Q: What does optB88-vdW give for rocksalt muriate of potash (at 2 GPa)?
A: The calculated band gap is 5.51 eV.
In the lab, KCl (rocksalt, Fm-3m) at ambient pressure shows a band gap of 8.4 eV.

Task: estimate the PBE result for hexagonal Rb2CdHfSe4 in P-6m2 (+1.5% biaxial strain in the (0001) plane) (remark: doubtful).
Answer: density of states within about 0.2 eV of the Fermi level 0.566 states/eV per atom

Task: estimate the rev-vdW-DF2 result for rhombohedral Pb2SSe in R-3m (remark: doubtful: it includes the strain energy of another functional's geometry).
Answer: formation energy -0.63 eV/atom

Task: estimate the optB88-vdW result for trigonal Mg2CdCu3O6 in P3m1.
Answer: magnetic moment 0.10 μB/atom

Q: What does LDA give for GeSi3O8 in C2/m?
A: The lattice constant a is 8.420 Å, the lattice constant b is 5.451 Å, the lattice constant c is 4.222 Å, the density is 4.883 g/cm³, the mean distance to the nearest neighbour is 1.771 Å and the β of the conventional cell is 90.41 °.

Task: estimate the PET-MAD-S 1.6 (machine-learned potential) result for orthorhombic W2MoSi6 in C222 (+2.4% biaxial strain in the (001) plane, other dimensions held).
Answer: energy relative to the unstrained cell 21.16 meV/atom and mean in-plane stress, positive in tension 10.00 GPa

Q: What does PBEsol give for hexagonal CsLiS in P6_3/mmc?
A: The static dielectric constant is 9.8.

Q: What does AM05 give for wurtzite gallium(III) antimonide in P6_3mc?
A: The shear modulus (Hill average) is 31.14 GPa, the Young's modulus (Hill average) is 77.25 GPa, the elastic constant C11 is 95.27 GPa, the elastic constant C12 is 31.72 GPa, the elastic constant C13 is 20.53 GPa and the elastic constant C33 is 110.3 GPa.
Experiment gives GaSb (sphalerite, F-43m) a Young's modulus of 76 GPa. Experiment gives GaSb (zincblende, F-43m) a shear modulus of 35.4 GPa (isotropic polycrystal average).

Q: What does PBEsol give for tetragonal Pb2HfTiO6 in P4mm (-1% biaxial strain in the (001) plane)?
A: The strain normal to the (001) plane is 1.483 %.

Q: What does revTPSS give for tetragonal indium orthoniobate (InNbO4) in P-4m2?
A: The calculated smallest direct gap is 2.432 eV.

Task: estimate the MACE-MPA-0 (machine-learned potential) result for monoclinic Ge3Sn3N8 in Pm (remark: without LO-TO splitting).
Answer: highest zone-center phonon 783 cm-1

Q: What does MACE-MPA-0 (machine-learned potential) give for rhombohedral Rh5PtB6 in R32 (-0.5% biaxial strain in the (0001) plane)?
A: The volume is 10.3 Å³/atom.

Q: What does PBEsol give for rhombohedral BaLa2FeO6 in R-3?
A: The formation energy is -2.58 eV/atom.

Q: What does PBE give for rhombohedral GeSi4C5 in R3m (on the lattice of SnSi4C5)?
A: The electron effective mass is 0.37 m_e.

Task: estimate the PBEsol result for RhCo4Ag in P-6 (+1.5% biaxial strain in the (10-10) plane).
Answer: density of states within about 0.2 eV of the Fermi level 0.880 states/eV per atom, spin polarisation near the Fermi level -67.77 % and largest spin moment on one atom 1.860 μB

Task: estimate the r2SCAN result for rhombohedral Hf2Zr3CN4 in R-3m (-0.5% biaxial strain in the (0001) plane).
Answer: volume 12.0 Å³/atom

Task: estimate the PBE result for tetragonal Fe9Pt2Pd in P4/mmm (+4.5% biaxial strain in the (100) plane).
Answer: density of states within about 0.4 eV of the Fermi level 0.975 states/eV per atom, spin polarisation near the Fermi level -57.42 %, largest spin moment on one atom 2.857 μB, energy relative to the unstrained cell -0.194 meV/atom and mean in-plane stress, positive in tension -0.108 GPa

Task: estimate the PBE result for CaPtF6 in R-3 (remark: without LO-TO splitting).
Answer: highest zone-center phonon 596 cm-1

Q: What does SevenNet-l3i5 (machine-learned potential) give for cubic Si3C5 in P-43m (-2.25% biaxial strain in the (001) plane, other dimensions held) (remark: without LO-TO splitting)?
A: The highest zone-center phonon is 874 cm-1.

Task: estimate the PBEsol result for Cd2Ta2O7 in Fd-3m (+3% biaxial strain in the (001) plane).
Answer: density 7.985 g/cm³, mean distance to the nearest neighbour 2.062 Å, shortest distance from O to its first shell of neighbours 1.971 Å, longest distance from O to its first shell of neighbours 2.278 Å and strain normal to the (001) plane -2.416 %

Q: What does PET-MAD-S 1.6 (machine-learned potential) give for monoclinic PtPdF8 in C2 (-1% uniaxial strain along [100])?
A: The energy relative to the unstrained cell is 0.179 meV/atom and the uniaxial stress, positive in tension is -0.449 GPa.

Q: What does PBEsol give for trigonal WMoC in P3m1?
A: The lattice constant a is 3.032 Å, the lattice constant c is 4.635 Å, the density is 13.13 g/cm³ and the mean distance to the nearest neighbour is 2.105 Å.

Q: What does r2SCAN give for rhombohedral PbZnTe2 in R3m (remark: doubtful: it includes the strain energy of another functional's geometry)?
A: The formation energy is -0.38 eV/atom.

Q: What does RPBE give for rhombohedral Sc3AlO6 in R3 (remark: doubtful)?
A: The hole mass (harmonic mean over directions) is 1.450 m_e.